Simulation summary

Formula & System & Method & Remark & Result \\
\hline
aqueous [Ag(C6H5N3)(H2O)3]⁺ & roughly tetrahedral, singlet, ligand bound by 1 ring N, protonated at ring N; ligand, in any protonation state: benzotriazole & ωB97M-V/SMD//B3LYP-D4 with no outer waters & a structure keeps a stray imaginary mode & Ag–N(ring) Wiberg bond index 0.21; lowest Ag–O(H2O) WBI 0.04; largest Ag–O(water) Wiberg bond index 0.11 \\
water-solvated [Ag(C$_3$H$_4$N$_2$)(OH)] complex & linear, singlet, ligand bound by 1 ring N, protonated at ring N; ligand, in any protonation state: pyrazole & ωB97M-V/SMD//B3LYP-D4 with no outer waters & - & Ag–N(ring) Wiberg bond index 0.28; WBI(Ag–OH) 0.32 \\